First-principles data

ZnC₂PH₆Cl (Cmc2₁); G0W0 with the Bethe-Salpeter equation (from r²SCAN); lowest direct exciton energy (G0W0+BSE): 4.00 eV; theoretical exciton binding energy Eb accounted for in the optical band gap: 1.00 eV
NaHfSe₂ (R3̄m); r²SCAN+rVV10; volumetric mass density: 6.86 g/cm3; formation energy with respect to competing phases: 42 meV/atom; E_coh: 4.75 eV per atom; electronic DOS g(EF): 0.35 per eV per atom
BaLaFeO₄ (I4mm); r²SCAN; volumetric mass density: 6.37 g/cm3; formation energy with respect to competing phases: 37 meV/atom; E_coh: 5.94 eV per atom
Cu2Se (P43212); r²SCAN+rVV10; Cu EFG Vzz: -1.77 10²¹ V/m²; EFG asymmetry parameter η at Cu: 0.87; zero-field ⁶³Cu NQR line frequency: 5.26 MHz; magnitude of the electric quadrupole coupling constant of the ⁶³Cu nucleus: 9.40 MHz
Na₅TiNb₃O₁₂ (P3); r²SCAN; theoretical E_gap: 2.90 eV
calcium nickel nitride (CaNiN) (P4₂/mmc), at: X; r²SCAN, harmonic; softest optical mode frequency at the Γ point (r2SCAN, negative for an unstable mode): 120 cm-1; highest optical phonon frequency at the Gamma point calculated with r2SCAN without LO/TO splitting: 848 cm-1; r2SCAN frequency of the softest cell-doubling mode (imaginary shown as negative): 68 cm-1; frequency of the most unstable phonon mode from r2SCAN (negative, or 0 if all modes are stable): 0 cm-1; r²SCAN maximum phonon frequency ω_max: 871 cm-1; phonon DOS centroid (r2SCAN): 321 cm-1
FeOsIr₄ (P4/mmm); r²SCAN; maximum on-site magnetic moment: 3.02 μ_B; saturation magnetic polarisation Js: 0.00 T; absolute value of the spin polarization at EF: 0.0 %; magnetic energy difference ΔE = E_other − EFM (lowest-energy other order): -115 meV per magnetic atom
LuGaTe₂ (Fd3̄m); a learned potential, Reuss's bound at 300 K, on a structure that the potential relaxed and DFT didn't; MLFF Reuss bound on the bulk modulus at room temperature: 37.8 GPa
CsRh2As2 (I4/mmm); r²SCAN; volume per atom: 24.1 Å^3/atom
Ba₂ThTiO₆ (R3̄); r²SCAN, of the electrons alone, at long wavelengths; refractive index (RI): 2.176; birefringence Δn: 0.013
hexagonal mercury monoxide; r²SCAN+rVV10; volumetric mass density: 11.21 g/cm3; formation energy with respect to competing phases: -411 meV/atom; E_coh: 2.24 eV per atom; vs lab value: density 11.14 g/cm³ (trigonal); HgO (rhombic, Pnma): cohesive energy 2.0619 eV per atom (0 K)
SrCaBi (I4/mmm); r²SCAN+rVV10; net magnetization: 0.00 μ_B/atom